| Compound | Space group | Method | Remark | Energy of mixing from Sr2ZrSnO6 and Sr2ZrPbO6 in the P4/mbm structure [meV/atom] |
|---|---|---|---|---|
| Sr4Zr2SnPbO12 | P4/m, #83 | DFT-PBE | doubtful: the cell and its end members may not have kept one structure | 1.743 |